First-principles data

* amorphous 1:2:1 indium-gallium-zinc oxide, O atom (neighbours Ga at 1.94 Å (which has 5 O), Zn at 2.09 Å (4 O), In at 2.23 Å (6 O), In at 2.38 Å (6 O)), defect-free, quenched sample 7, 1 eV broadening, energy scale calibrated to ZnO's measured peak: r²SCAN with a full core hole (remark: not checked against measurements; a learned potential made the glass) peak cross-section of the O K-edge absorption (1st of 3 peaks) 1.09 Mb, peak cross-section of the O K-edge absorption (2nd of 3 peaks) 0.77 Mb, peak cross-section of the O K-edge absorption (3rd of 3 peaks) 0.84 Mb
* RhH(CO)4* dissociation to Rh(CO)4* + H* on O/Rh(111) with 7.9 O atoms/nm², 1.01 nm² cell: harmonic transition-state theory on rev-vdW-DF2 (remark: this method missed its lab check on clean surfaces' barriers; the layer rearranges into a higher form than its reference, and a lower one may exist; the search may have missed a lower arrangement of the layer; the saddle is mainly another motion than the bond's breaking; may be too fast, as any rise to the separated fragments isn't counted) log10 of the reaction probability per collision from the gas (300 °C, if the layer doesn't block it) 0.0
* the reaction AlH(CH3)2* → Al(CH3)2* + H* on Al/Ni-terminated NiAl(110) precovered with 2.4 dmap per nm², 1.64 nm² cell, dmap: 1-dimethylamino-2-propoxide: r²SCAN+rVV10//rev-vdW-DF2 (remark: this method puts whole depositions too far uphill; the layer rearranges into a higher form than its reference, and a lower one may exist; an adsorbed state may be short-lived; the layer rearranges into a lower form than its reference; the layer has a lower arrangement that the search missed) reaction energy (each species adsorbed separately) -0.09 eV
* gaseous Ta(SiCl3)Cl4, name: tetrachloro(trichlorosilyl)tantalum: G0W0@ωB97X-D3(BJ)//ωB97X-D3(BJ) (remark: not checked against measurements) binding energy of occupied level 1 (counted from the highest, with levels of like energy grouped) 9.8 eV, binding energy of occupied level 2 (counted from the highest, with levels of like energy grouped) 11.6 eV, binding energy of occupied level 3 (counted from the highest, with levels of like energy grouped) 12.0 eV, binding energy of occupied level 4 (counted from the highest, with levels of like energy grouped) 12.3 eV, binding energy of occupied level 5 (counted from the highest, with levels of like energy grouped) 12.8 eV, binding energy of occupied level 6 (counted from the highest, with levels of like energy grouped) 13.3 eV
* indium gallium zinc oxide (P2/m), indium-site tungsten (W_In), Ga and Zn ordered in rows, charge +2, spin 1/2, on the In site with 6 O at a mean 2.19 Å, about Ci symmetry, nucleus: W with 6 O at 1.92 to 2.04 Å, part of the defect and with the most spin: HSE06 (remark: transition-metal guests' couplings missed their lab check; sensitive to the k-mesh; much of the isotropic part may be the PAW potential's error; the PAW potential made test molecules' isotropic parts too large; the orbital term is left out, and may be large; the isotropic part lacks core polarization; in a test radical the isotropic part was over 25% off the all-electron value) isotropic ¹⁸³W hyperfine coupling a -94.0 MHz
* aqueous Si-F bond hydrolysis in the halogen-etched Si model cluster Si(SiH3)3-F, 6 further explicit waters, in pure water, associative path: LC-ωPBE-D3(BJ)/SMD//B3LYP-D4 (remark: this method missed its lab check; rough, as its top isn't a saddle) log10 of the Eyring rate per bond in s⁻¹ (25 °C, in pure water) 2.6
* TiSi2 (Cmcm), Br trapped at a vacancy of Ti, Br next to 8 Si, including the vacancy's formation, Br taken from HBr with release of H2, removed Ti referred to the pure element: PBEsol on rescaled r²SCAN geometries (remark: not checked against measurements) solution energy (without zero-point energy) 7.10 eV, solution energy (with zero-point energy from r2SCAN) 7.10 eV
* W-site-doped 2H-WSe2 (P63/mmc) with an atomic ratio Hf/(W + Hf) of 4.17% (6.7×10²⁰ cm⁻³), bulk layered crystal, periodic array of neutral dopants, at the undoped r2SCAN+rVV10 lattice, no spin-orbit coupling: LAK on r²SCAN+rVV10 geometries (remark: not checked against measurements) energy of the conduction valley at 0.25 of the way from K to H relative to the band edge (undoped host) 0.262 eV, change on doping in the energy of the conduction valley at 0.25 of the way from K to H relative to the band edge 0.013 eV, depth of the valence valley at K below the valence band edge (undoped host) 0.222 eV, change on doping in the depth of the valence valley at K below the valence band edge -0.046 eV